Q: What does vdW-DF3-opt2 give for Pb4Sn3S7 (space group Imm2) (remark: doubtful: it includes the strain energy of another functional's geometry)?
A: The energy of formation is -0.61 eV per atom.

Q: What does PBEsol+DMFT give for MgO₃V (space group Cmcm, orthorhombic) (-3% biaxial strain parallel to (010), zero out-of-plane strain)?
A: The largest lasting moment of a d shell in the paramagnet is 1.005 μB and the largest instantaneous moment of a d shell is 1.584 μB.